Q: What does vdW-DF give for a Hf2InC(11-20) slab (space group R3m) (t_film = 9.8 Å)?
A: The calculated band gap E_g is 0.00 eV.
As measured, bulk Hf2InC (211 MAX phase, P63/mmc) has a band gap of 0 eV (a metal, no gap).

Task: estimate the HSEsol+SOC result for Hf2ZrS3Se3 (space group P31m).
Answer: calculated band gap E_g 1.15 eV

Task: estimate the r2SCAN result for the (010) surface of ScCoP (space group Pnma) (3.7 Å film) (remark: doubtful: the gap is so narrow that the bands may be crossed or inverted).
Answer: calculated band gap E_g 0.13 eV

Task: estimate the r2SCAN result for the (100) surface of TaRuRhGe (space group I-4m2) (8.0 Å film).
Answer: calculated band gap E_g 0.00 eV

Q: What does HISS+SOC give for an AuRhO2(10-10) slab (space group P63/mmc) (t_film = 10.6 Å)?
A: The calculated band gap E_g is 1.30 eV.

Q: What does r2SCAN+D3(BJ) give for PtPdSeS3 (space group Cm)?
A: The calculated band gap E_g is 0.47 eV.

Q: What does evGW0@r2SCAN give for a freestanding sheet of ScGeBiTe4 (space group R3m) (1 monolayer)?
A: The calculated band gap E_g is 1.53 eV.

Q: What does M06-SX give for Ag6P2TeS7 (space group Pm)?
A: The calculated band gap E_g is 1.98 eV.

Q: What does B1WC give for Zn3CdSn4As6Sb2 (space group P1)?
A: The calculated band gap E_g is 0.42 eV.

Task: estimate the r2SCAN+SOC result for an AgCu2Zn3(110) slab (space group P4/mmm) (t_film = 6.0 Å).
Answer: calculated band gap E_g 0.00 eV

Task: estimate the HISS result for the (010) surface of CsBF4 (space group Pnma) (8.7 Å film).
Answer: calculated band gap E_g 9.94 eV

Task: estimate the AM05 result for Ta10CuPd (space group P-1).
Answer: calculated band gap E_g 0.00 eV

Task: estimate the TPSS result for Sc3Pd2Al4 (space group P-6).
Answer: calculated band gap E_g 0.00 eV

Q: What does HISS give for Y4Cu3Zn (space group P4/mmm)?
A: The calculated band gap E_g is 0.00 eV.

Q: What does rev-vdW-DF2 give for Nb3O2N (space group P4/mmm)?
A: The calculated band gap E_g is 0.00 eV.

Q: What does HISS give for a Ta5WMo6(001) slab (space group Immm) (t_film = 20.3 Å)?
A: The calculated band gap E_g is 0.00 eV.